- orthorhombic CaMgAsI [Pmm2, No. 25], Ge at the As position, sublattice concentration 1/8: PBEsol+D3 total magnetic moment per cell 1 Bohr magnetons, largest single-site spin moment (m$_{max}$) 0.513 Bohr magnetons
- Li2NbBiO6 [R3]: r2SCAN+rVV10 S-wave velocity of the polycrystalline material 2.410 km/s, Debye temperature derived from elastic moduli 354.4 K
- rhombohedral K$_{6}$NbSbSe$_{8}$ [R3, No. 146]: r2SCAN meta-GGA calculated band gap E$_{g}$ 1.9 eV
- triclinic Si$_{3}$GeC$_{2}$O$_{2}$S$_{2}$ [P1, No. 1]: MACE-MPA-0 (machine-learned potential) cell volume per atom 17 A^3/atom
- monoclinic ZrS$_{2}$ [P2$_{1}$/c, No. 14], (010) surface plane, 9.5 Å slab: MACE-MPA-0 (machine-learned potential) E$_{surf}$ 0.8 J m⁻²
- PbGeSi14 [P-42m], neutral Si vacancy (site 3 of 5), 32-atom cell, from the pure elements: DFT (PBEsol) E$_{f}$ 2.7 eV
- ThCr4Al8 [I4/mmm], neutral Al vacancy (12-fold site), 26-atom cell, from the pure elements: DFT (PBEsol) E$_{f}$ 2.9 eV
- tetragonal MoGeSi [I4mm, No. 107], (110) surface plane, 11.5 Å slab: DFT-LDA (remark: doubtful: it includes the strain energy of another functional's geometry) E$_{surf}$ 2.3 J m⁻²
- TiO$_{2}$(B) [C2/m, No. 12], (001) surface plane, 19.0 Å slab: DFT (PBE) E$_{surf}$ 0.4 J m⁻² [observed: TiO2 (rutile, P42/mnm): mean surface energy 2.2 J/m² (calorimetry)]
- YCu, thin (110)-oriented layer, roughly 7 Å in thickness, outermost Y sites occupied by Sc: DFT-LDA DOS near E$_{F}$ (about ±0.2 eV) 1.111 states/eV per atom
- orthorhombic VW$_{3}$ [Cmmm, No. 65], (010) surface plane, 4.4 Å slab: WC DOS near E$_{F}$ (about ±0.2 eV) 1.301 states/eV per atom
- B2 PdAl, (110) surface plane, 10.8 Å slab: optB88-vdW (remark: doubtful: it includes the strain energy of another functional's geometry) E$_{surf}$ 1.3 J m⁻²
- trigonal ZrVN$_{2}$ [P$\bar{3}$m1, No. 164], at a (0001) biaxial strain of -4.5%, indices referred to the ordered structure's axes: optB88-vdW DOS near E$_{F}$ (about ±0.4 eV) 0.549 states/eV per atom
- tetragonal Hf$_{3}$ZrSi$_{4}$S$_{4}$ [I4mm, No. 107]: PET-MAD-S 1.6+D3(BJ) (machine-learned potential) G$_{H}$ 91.92 GPa, Hill Young's modulus E$_{H}$ 225.0 GPa, highest Gamma-point phonon wavenumber of the calculated cell 400.7 cm^-1, enthalpy of mixing ΔH$_{mix}$ from the P4/nmm end members ZrSiS and HfSiS -0.967 meV per atom, Poisson's ratio from the Hill-averaged bulk and shear moduli 0.224, longitudinal wave speed c$_{L}$ in a polycrystal 5.947 km/s
- osbornite (TiN), (110) surface plane, 10.4 Å slab: DFT (PBEsol) work function φ 3.2 eV [observed: TiN (Fm-3m): work function 3.74 eV]
- cubic Fe [Fd$\bar{3}$m, No. 227], (001) surface plane, 6.1 Å slab: DFT (PBE) magnetic moment 2.6 μB/atom
- trigonal MgZn$_{2}$O$_{3}$ [P3m1, No. 156], neutral missing O atom (site 5 of 6), 36 atoms per supercell, pure elements as reference: PBE+D3(BJ) (remark: doubtful: it includes the strain energy of another functional's geometry) E$_{f}$ 3.6 eV
- wurtzite HgTe [P6$_{3}$mc, No. 186], (10$\bar{1}$0) surface plane, 15.9 Å slab: DFT (PBEsol) E$_{surf}$ 0.2 J m⁻²
- monoclinic ordered Si$_{0.5}$Ge$_{2.5}$N$_{4}$ [Pm, No. 6]: DFT (PBE) a-axis lattice constant 8.068 Å, b-axis lattice constant 3.091 Å, lattice parameter c 8.082 Å
- cubic TaWMo$_{2}$ [Fm$\bar{3}$m, No. 225], Ag at the Mo position, sublattice concentration 1/16: DFT (PBEsol) DOS near E$_{F}$ (about ±0.4 eV) 0.548 states/eV per atom
- monoclinic ordered Bi$_{2}$Se$_{0.5}$Te$_{2.5}$ [P2/m, No. 10], 2D sheet, 1 monolayer: PBE+D3(BJ) IP 5.3 eV
- monoclinic ordered Sr$_{0.25}$Ca$_{0.75}$O [C2/m, No. 12], (010) surface plane, 6.9 Å slab: HSE06@PBE IP 4.8 eV
- GeCrTe$_{3}$, 2D sheet: DFT (PBE) CBM depth below vacuum 4.6 eV
- KCl, thin (110)-oriented layer, ca. 9 Å thick: DFT-LDA calculated direct band gap 4.316 eV